Within transition-state theory on r2SCAN+rVV10, the reaction C4H10O3P* + H2 → BuPO3H2 + H* at a full inhibitor layer of butylphosphonic acid (bound by BuPO3H2 → PC4H10O3* + ½ H2; 5.6 per nm²) on bare (100) face of TiN (lateral cell area 1.78 nm², under 10 Pa of gas) (remark: this method missed its lab check on layers' densities and losses; a higher saddle may lie on the way) is found to have a log10 of the rate constant of the reverse reaction in s⁻¹ at 250 °C of 10.5 and a log10 of the probability of reaction per gas-surface collision at 250 °C of -32.7.